Si2ON2 (space group C2/c); r2SCAN+rVV10; magnetic moment: 0.00 μB per atom
AcNi2As2 (space group I4/mmm); r²SCAN; magnetic moment: 0.00 μB per atom
Ti2SiO6 (space group C222); HSE06; magnetic moment: 0.00 μB per atom
KSrTiOsO6 (space group F-43m); r2SCAN+U; magnetic moment: 0.00 μB per atom
KAcTe2 (space group P63/mmc); PBEsol; magnetic moment: 0.00 μB per atom
Ni2SbTe2 (space group P63/mmc); r²SCAN; magnetic moment: 0.00 μB per atom
HoPt2Ge (space group P63/mmc); PBE (remark: 4f moments left out); magnetic moment: 0.00 μB per atom
KFeSe2 (space group C2/c); PBE; magnetic moment: 0.00 μB per atom
Rb3Bi2Br9 (space group R3); r²SCAN; magnetic moment: 0.00 μB per atom
CaMgSn (space group Pnma); r²SCAN; magnetic moment: 0.00 μB per atom
Sc2CSe (space group R-3m); r2SCAN+rVV10; magnetic moment: 0.00 μB per atom
Cs2InAsTe (space group Ima2); r²SCAN; magnetic moment: 0.00 μB per atom